Compound	System	Theory	Remark	Transition level above valence band of β-Ga2O3 (+2/0) [eV]
O vacancy defect near the interface of an amorphous Al2O3 film with a β-Ga2O3(-201) substrate	2.6 Å into the amorphous Al2O3 from interface 2, at a site bonded to 3 Al	TASK	one site in one model; includes a wider rearrangement of the stack; not converged with the cell's size; a lower structure may be missing; the same calculation in HSE06 missed its lab check	3.20